[HLE17] CuFSeSr (P4/nmm, No. 129), -0.75% biaxial strain in the (001) plane: median photon energy hν for optical transitions = 6.439 eV